Calculated properties

Q: What does r²SCAN give for ZrO2:Lu (Pca2₁, 6.25% cation-site substitution, 1.56% of O sites vacant for charge balance) ((001) layer under equibiaxial strain of -2%, one Zr30Lu2O63 special quasi-random cell, domain-wall-free switching through Pbcm with oxygen displaced across the cation layers) (remark: not checked against measurements)?
A: The switching barrier is 132.4 meV per formula unit, the energy of the reversed state relative to the start, with the dopants left in place is 1.6 meV per formula unit and the spontaneous polarization (half the charge switched along c) is 66.0 μC/cm².

Q: What does r2SCAN+rVV10 give for Zr-doped wurtzite Zn0.67Mg0.33O with Zr on 4.17% of cation sites and charge-compensating vacancies on 4.17% of cation sites (0 GPa, one Zn28Mg16Zr2O48 quasirandom supercell, lowest of the unconstrained ferroelectric switching paths found, 48 formula units) (remark: not checked against measurements)?
A: The switching barrier is 14.9 meV per formula unit.

Q: What does HSE06 on r2SCAN+rVV10 geometries give for wurtzite AlN with Si on 6.25% of the cation sites and compensating vacancies on 2.08% of the cation sites ((0001) film at +1% biaxial strain, one quasi-random Al44Si3N48 cell, lowest unconstrained path found for polarization reversal in 48 formula units) (remark: not checked against measurements)?
A: The switching barrier is 65.3 meV per formula unit.

Q: What does r²SCAN give for polar orthorhombic (Pca21) HfO2 with Sr on 6.25% of the cation sites and Nb on 12.5% of the cation sites (stress-free, one quasi-random Hf26Nb4Sr2O64 cell, uniform polarization reversal with oxygen crossing the cation planes, through Pbcm) (remark: not checked against measurements)?
A: The switching barrier is 159.8 meV per formula unit, the energy of the reversed state relative to the start, with the dopants left in place is 0.7 meV per formula unit and the spontaneous polarization (half the charge switched along c) is 73.8 μC/cm².

Task: estimate the PBEsol result for the polar Pca2₁ phase of Hf0.5Zr0.5O2 with 6.25 cat.% Zn and 6.25 cat.% W (zero stress, single Hf14Zr14Zn2W2O64 SQS, homogeneous polarization switching via Pbcm, O ions crossing the cation planes) (remark: not checked against measurements).
Answer: switching barrier 133.3 meV per formula unit, energy of the reversed state relative to the start, with the dopants left in place 2.7 meV per formula unit and spontaneous polarization (half the charge switched along c) 69.0 μC/cm²

Q: What does r²SCAN give for ZrO2:Ba (Pca2₁, 6.25% cation-site substitution, 3.12% of O sites vacant for charge balance) ((001) thin film, -2% epitaxial strain, one Zr30Ba2O62 SQS supercell, lowest unconstrained path found for ferroelectric switching of 32 f.u.) (remark: not checked against measurements; the path passes a structure below both polar states)?
A: The switching barrier is 11.1 meV per formula unit.

Q: What does LDA give for the polar Pca2₁ phase of HfO2 with 12.5 cat.% Sc and 6.25 cat.% Mo (0 GPa, one Hf26Sc4Mo2O64 quasirandom supercell, lowest of the unconstrained ferroelectric switching paths found, 32 formula units) (remark: not checked against measurements; the saddle is unconfirmed)?
A: The switching barrier is 41.1 meV per formula unit.

Task: estimate the r²SCAN result for ZrO2:Zn (Pca2₁, 3.12% cation-site substitution, 1.56% of O sites vacant for charge balance) ((111) layer under equibiaxial strain of +2%, one Zr31ZnO63 special quasi-random cell, domain-wall-free switching through Pbcm with oxygen displaced across the cation layers) (remark: not checked against measurements).
Answer: switching barrier 149.8 meV per formula unit, energy of the reversed state relative to the start, with the dopants left in place -2.3 meV per formula unit and spontaneous polarization (half the charge switched along c) 72.1 μC/cm²

Q: What does HSE06 on r2SCAN+rVV10 geometries give for HfO2:Be (Pca2₁, 3.12% cation-site substitution, 1.56% of O sites vacant for charge balance) ((001) thin film, 0% epitaxial strain, one Hf31BeO63 SQS supercell, lowest unconstrained path found for ferroelectric switching of 32 f.u.) (remark: not checked against measurements)?
A: The switching barrier is 53.0 meV per formula unit.

Task: estimate the PBEsol result for the polar Pca2₁ phase of ZrO2 with 6.25 cat.% La and 6.25 cat.% Nb ((001) thin film, -2% epitaxial strain, one Zr28La2Nb2O64 SQS supercell, lowest unconstrained path found for ferroelectric switching of 32 f.u.) (remark: not checked against measurements).
Answer: switching barrier 14.9 meV per formula unit

Task: estimate the LDA result for the polar Pca2₁ phase of HfO2 with 6.25 cat.% Mg and 12.5 cat.% Ta (zero external stress, single Hf26Ta4Mg2O64 SQS cell, concerted ferroelectric switching via tetragonal geometry) (remark: not checked against measurements; the tetragonal structure is distorted).
Answer: switching barrier 70.9 meV per formula unit, energy of the reversed state relative to the start, with the dopants left in place -6.9 meV per formula unit and spontaneous polarization (half the charge switched along c) 56.0 μC/cm²

Q: What does r2SCAN+rVV10 give for wurtzite-type GaN with antimony substituted on 16.7% of the cation sites (0 GPa, one Ga40Sb8N48 quasirandom supercell, lowest of the unconstrained ferroelectric switching paths found, 48 formula units) (remark: not checked against measurements; may not be the barrier out of the starting state; the saddle is unconfirmed)?
A: The switching barrier is 61.2 meV per formula unit.

Q: What does r²SCAN give for wurtzite-type GaN with indium substituted on 8.33% of the cation sites ((0001) thin film, -1% epitaxial strain, one Ga44In4N48 SQS supercell, lowest unconstrained path found for ferroelectric switching of 48 f.u.) (remark: not checked against measurements)?
A: The switching barrier is 117.6 meV per formula unit.

Task: estimate the LDA result for Hf0.5Zr0.5O2:Ho (Pca2₁, 6.25% cation-site substitution, 1.56% of O sites vacant for charge balance) (0 GPa, one Hf15Zr15Ho2O63 quasirandom supercell, lowest of the unconstrained ferroelectric switching paths found, 32 formula units) (remark: not checked against measurements).
Answer: switching barrier 34.1 meV per formula unit

Task: estimate the r2SCAN+rVV10 result for polar orthorhombic (Pca21) HfO2 with Al on 3.12% of the cation sites, Y on 3.12% of the cation sites and compensating vacancies on 1.56% of the O sites (stress-free, one quasi-random Hf30AlYO63 cell, lowest unconstrained path found for polarization reversal in 32 formula units) (remark: not checked against measurements).
Answer: switching barrier 44.9 meV per formula unit

Q: What does LDA give for wurtzite-type ZnO with lithium substituted on 16.7% and scandium on 16.7% of the cation sites (zero stress, one Zn32Li8Sc8O48 SQS supercell, coherent switching path through the planar layered-hexagonal structure) (remark: not checked against measurements)?
A: The switching barrier is 28.3 meV per formula unit, the energy of the reversed state relative to the start, with the dopants left in place is 3.9 meV per formula unit and the spontaneous polarization (half the charge switched along c) is 68.6 μC/cm².